DFT results

fluorine on oxygen's site in a stack of monoclinic ZrO2(010) sandwiched between TiN(001) electrodes, interface #1, 2.0 Å from the electrode's outermost atomic layer, first shell of 1 Ti and 2 Zr, 9.2×10¹³/cm² | PBEsol (remark: one site in one model; the oxide holds a little charge at the Fermi level; only its sign was checked against measurements) | change in electron barrier height, ΔΦB,n (positive = higher EWF): -0.07 eV
MoCl* + H* → Mo* + HCl* on the silicon-terminated (110) surface of Mo3Si | rev-vdW-DF2 (remark: this method missed its lab check) | activation barrier with respect to the separately adsorbed reactants: 1.81 eV
the gas-phase dissociative electron attachment e⁻ + CF2ICF2I → CF2ICFI⁻ (as loosely held pieces) + F, parent molecule: tetrafluoro-1,2-diiodoethane | CCSD(T)//ωB97X-D3(BJ) (remark: not checked against measurements) | thermochemical reaction threshold ΔE(0 K): 1.54 eV
gas-phase reaction GeCl3(OtBu) → GeCl3(OH) + Me2C=CH2 | ωB97M(2)//PBE0-D3(BJ) (remark: not checked against measurements) | enthalpy of activation at 298 K (one step): 199.9 kJ/mol
porous organosilicate glass (SiCOH) with two methyl groups to three Si (modelled as Si27C18O45H54), one triplet O2 molecule, at one cell's lowest site, centred 2.9 Å from the nearest atom of the undisturbed glass, closest contact O to H 2.65 Å | rev-vdW-DF2 on r2SCAN+rVV10 geometries (remark: not checked against measurements; the glass is a bond-switching model; the search can miss sites where the gas takes an electron or reacts) | solution energy (relative to the free gas, negative if bound): -0.18 eV
Ni-Al compound Ni2Al3 [P-3m1], Al-on-Ni antisite defect | PBEsol + dilute-defect thermodynamics (remark: not checked against measurements) | low-temperature effective formation energy at exact stoichiometry: 0.57 eV
InGaZnO4 (amorphous, low density, 4.75 g/cm³), O atom (bonded to 2 In and 1 Ga; 3.87 Å from the defect) at an O vacancy holding one H (charge +1; as H on metal; the missing O was bonded to 2 In and 1 Ga; nearest metals Ga at 1.8 Å, In at 2.3 Å, In at 2.4 Å, Ga at 3.3 Å and Zn at 3.4 Å) | r²SCAN (remark: such values missed their lab check; a learned potential made the glass) | oxygen-17 quadrupolar coupling C_Q: 5.02 MHz | quadrupolar asymmetry parameter ηQ: 0.81
Ir [Fm-3m], kink in the step along [011] on the (100) surface, unreconstructed, from the vicinal (11 -2 1) surface with kinks 8.1 Å apart and terraces 9.9 Å wide | PBEsol (remark: the same calculation in r2SCAN+rVV10 missed its lab check) | kink formation energy Ek: 297 meV | mean thermal kink spacing x0 (independent-kink estimate, 25 °C): 14000 nm | mean thermal kink spacing x0 (independent-kink estimate, 200 °C): 200 nm | mean thermal kink spacing x0 (independent-kink estimate, 400 °C): 23 nm
gas-phase dissociative electron attachment e⁻ + TaMeCl3 → TaMeCl2⁻ + Cl | CCSD(T)//ωB97X-D3(BJ) (remark: not checked against measurements; a ground state's spin is unsure) | thermochemical reaction threshold ΔE(0 K): 3.37 eV
gas-phase dissociative electron attachment e⁻ + Hf(NMe2)2(OMe) → Hf(NMe2)(OMe) + NMe2⁻ | PBE0-D3(BJ)//ωB97X-D3(BJ) (remark: not checked against measurements) | thermochemical reaction threshold ΔE(0 K): 3.36 eV
second intermediate in the aqueous cleavage of the Si-Si bond of Si(GeH3)2(OH)-SiH3 (a cluster model of SiGe) by HF2⁻, 3 further explicit waters, etchant at 1 mol/L, associative path; at this point: with the bond broken and a new group on the center | B3LYP-D4/C-PCM | silicon–silicon separation along the bond to the leaving group: 4.127 Å | new-bond length d(Si–F): 1.649 Å | angle of the new bond relative to the bond to the leaving group: 177 °
bare Ru(0001) surface, inhibitor layer of thiophene (bound by thiophene → C4H4S*), A = 1.57 nm², θ = 0.6 molecules nm⁻² | r2SCAN+rVV10 | mean carbon-ruthenium bond length to the surface: 2.17 Å | mean sulfur-ruthenium bond length to the surface: 2.33 Å | mean qB of the largest adsorbed fragment of each molecule: -0.81 e | change in the cell's dipole moment from the uninhibited surface (positive if its positive end points outward): 0.40 e Å
model native oxide of Mo: a-MoO3, 4.1 OH nm⁻², reaction Hf(OiPr)4 → Hf(OiPr)3* + OiPr* (Hf(OiPr)4 = tetraisopropoxohafnium), 1.46 nm² supercell | optB88-vdW//r2SCAN+rVV10 (remark: not checked against measurements; one patch of a glass that a learned potential made) | reaction energy before product desorption, relative to the separated reactants: -2.36 eV
a-In-Ga-O (cation ratio In:Ga = 3:1), H atom (neighbours In at 1.69 Å (which has 4 O); nearest O at 2.28 and 2.39 Å) at interstitial H (charge -1; as H on metal; nearest metals In at 1.7 Å, Ga at 2.3 Å, In at 3.0 Å, Ga at 3.2 Å and Ga at 3.2 Å) | HSE06 on r2SCAN geometries (remark: such values missed their lab check, which had only other elements; a learned potential made the glass; the structure isn't a minimum in HSE06; usually not the lowest form at this charge; includes a lasting rearrangement of the glass) | ²H quadrupolar coupling constant (C_Q): 0.077 MHz | quadrupolar asymmetry parameter ηQ: 0.11
Si–O bond scission in aqueous Si(OSiH3)2F-OSiH3, a molecular model of SiO2, by H2O with the aid of H2SO4, 3 extra explicit H2O, [preassociated etchant] = 1 M, associative alternative to the lowest-energy path found | r2SCAN-D4/SMD//B3LYP-D4 (remark: this method missed its lab check) | activation free energy at 25 °C (largest rise from the reactants or any earlier minimum): 70.7 kJ/mol
adsorption structure of HfI4 on dehydrated a-SiO2 bearing 1.4 free OH nm⁻² and strained, surface-exposed silicon atoms, coverage 0.69 per nm², reacted: its Hf on 1 O, 1 of its I on 1 Si, inserted into a surface bond, and in the surface 1 Si-O bond opened | RPBE-D3//r2SCAN+rVV10 (remark: the same calculation in r2SCAN+rVV10 missed its lab check; one small patch, and a learned potential made the glass; the surface is metastable, as it has a lower form; other products may be lower) | E_ads for reactive adsorption from the gas phase (negative if exothermic): -1.34 eV
diamond cubic Si [Fd-3m], O on Si's site, charge -1, 1 unpaired electron, O relaxed off the site, like an interstitial beside a vacancy, no free-carrier scattering, 1e20 defects/cm³ | HSE06 (partly with r2SCAN force constants) + T-matrix and Boltzmann transport (remark: the same calculation in r2SCAN missed its lab check on dopants that give free carriers; leaves out scattering by the defect's spin or reorientation; from a small supercell, whose images affect the defect strongly) | lattice thermal conductivity (T = 300 K, boundary mean free path Λb = 20 nm): 11.9 W/(m·K) | lattice thermal conductivity (T = 300 K, boundary mean free path Λb = 100 nm): 20.0 W/(m·K) | lattice thermal conductivity (T = 300 K, boundary mean free path Λb = 1000 nm): 30.0 W/(m·K)
Ge(110), with one H on each top Ge atom, etch step (*Ge)(*GeH)2GeH + HBr(g) → (*Ge)(*GeH)2GeBr + H2(g) (HBr replacing H), 1.36 nm² cell | transition-state theory on HSE06-D3(BJ)//r2SCAN+rVV10 (remark: r2SCAN+rVV10 missed its lab check on barriers) | log10 of the rate of passage through the TS in s⁻¹ per free site from the gas-phase reactant at 1 Torr and 25 °C: -13.6 | log10 of the rate of passage through the TS in s⁻¹ per free site from the gas-phase reactant at 1 Torr and 250 °C: -6.3 | log10 of the rate of passage through the TS in s⁻¹ per free site from the gas-phase reactant at 1 Torr and 600 °C: -2.3 | log10 k (k in s⁻¹, reaction from the adsorbed state, 25 °C): -7.4 | log10 k (k in s⁻¹, reaction from the adsorbed state, 250 °C): 1.2
TaCp(CO)4 adsorbed on Si-terminated TaSi2(10-12) | r2SCAN+rVV10//rev-vdW-DF2 (remark: the same calculation in rev-vdW-DF2 missed its lab check on binding energies; the surface itself rearranges) | harmonic Gibbs free energy of adsorption at 10 Pa and 200 °C: 0.16 eV | harmonic Gibbs free energy of adsorption at 10 Pa and 300 °C: 0.49 eV | harmonic Gibbs free energy of adsorption at 10 Pa and 400 °C: 0.81 eV
P21/c Hf0.5Zr0.5O2 with 6.25% of the cations replaced by Ge, film constrained in plane to the (001) net of the polar phase, biaxially strained by 0%, own lowest-energy orientation, alloy modeled by one Hf15Zr15Ge2O64 SQS | r2SCAN+rVV10 (remark: not checked against measurements) | energy relative to the polar orthorhombic Pca2_1 film: -15.4 meV per formula unit
Si–Br pair (neutral atoms, isolated), lowest-energy electronic solution found, classical scattering integral over the repulsive part of the pair potential, energy as ECM | scalar-relativistic CCSD(T) (remark: not checked against measurements) | diffusion cross-section Q⁽¹⁾ at E = 100 eV: 3.68 Å² | diffusion cross-section Q⁽¹⁾ at E = 300 eV: 2.06 Å² | diffusion cross-section Q⁽¹⁾ at E = 1000 eV: 1.02 Å² | diffusion cross-section Q⁽¹⁾ at E = 3000 eV: 0.470 Å²
BO* → B* + O* on the Si-terminated (011) facet of RhSi (MnP structure type, axes b < a < c) | rev-vdW-DF2 (remark: this method missed its lab check) | activation energy from the adsorbed reactant: 2.55 eV
reactant complex for gas-phase abstraction from InCl3 by SiCl3 to give InCl2 and SiCl4, spin doublet | PW6B95-D3(BJ)//ωB97X-D3(BJ) (remark: not checked against measurements) | enthalpy change from the free reactants at 298 K: -33.2 kJ/mol
tetragonal (P42/nmc) ZrO2 with Ga on 3.12% of the cation sites, Sc on 3.12% of the cation sites and compensating vacancies on 1.56% of the O sites, stress-free, one quasi-random Zr30GaScO63 cell | r2SCAN+rVV10 (remark: not checked against measurements) | calculated band-gap energy (counting any defect levels): 4.5 eV